Computed values

AM05 gives SrMnAsO6 (P312, no. 149) a density of states within about 0.4 eV of the Fermi level of 0.312 states/eV per atom, a spin polarisation near the Fermi level of 99.55 % and a largest spin moment on one atom of 1.907 μB. PBEsol gives Sc substituting for Al in Pt3Al (P4/mbm) (1 in 8) a density of states within about 0.4 eV of the Fermi level of 0.567 states/eV per atom. PBEsol predicts that In replacing Au (In(Au)) (next to 6 Au and 8 La) in La-Au compound La2Au3 (I4/mmm, no. 139) (1 in 15) has a density of states within about 0.4 eV of the Fermi level of 0.606 states/eV per atom. r2SCAN+SOC gives the zirconium iron silicide Zr6FeSi2 (P31m, no. 157) a density of states within about 0.4 eV of the Fermi level of 1.009 states/eV per atom.